Simulation summary

r2SCAN gives SbOF$_{3}$ (space group P2$_{1}$2$_{1}$2$_{1}$, orthorhombic) (at T = 600 K) a median mean free path Λ of thermal energy carriers of 5.8 nm, a median group velocity of heat-carrying phonons of 2.2 km s⁻¹ and a median lifetime of heat-carrying phonons of 2.8 ps.